{"formula": "monoclinic HfO2", "sg": "P21/c", "case": "Al on Hf's site next to Ta on Hf's site, charge +1, spin 1/2, about C1 symmetry, nucleus: O with 3 Hf at 2.03 to 2.16 Å, 2.94 Å from the atom with the most spin", "xc": "DD-PBE0 on HSE06 geometries", "remark": "a lower, rearranged state exists", "isotropic ¹⁷O hyperfine coupling a [MHz]": -3.36, "axial ¹⁷O hyperfine coupling b (A∥ = a + 2b) [MHz]": -4.21, "quadrupole coupling eQVzz/h of ¹⁷O [MHz]": -0.96, "net spin on the atom (in its Voronoi cell) [electrons]": 0.023}